Computed values

Formula; Symmetry; System; Method; Remark; Result
wurtzite AlN; -; Ag_{Al} defect, charge -1, spin 1/2, about C3v symmetry, nucleus: Al with 4 N at 1.89 to 1.91 Å, 7.09 Å from the atom with the most spin; PBEsol on HSE06 geometries; -; "quadrupole coupling eQVzz/h of ²⁷Al 1.34 MHz; net spin on the atom (in its Voronoi cell) 0.005 electrons"
alpha-Al₂O₃; R-3c; Oᵢ–Hf_{Al} pair, charge 0, spin 1/2, about C1 symmetry, nucleus: Al with 6 O at 1.84 to 2.00 Å, 1.84 Å from the atom with the most spin; HSE06; this charge is never the stable one; "quadrupole coupling eQVzz/h of ²⁷Al 4.24 MHz; field-gradient asymmetry η 0.40; net spin on the atom (in its Voronoi cell) -0.008 electrons; net s spin on the atom (in its PAW sphere) -0.002 electrons; net p spin on the atom (in its PAW sphere) -0.003 electrons; net d spin on the atom (in its PAW sphere) -0.001 electrons"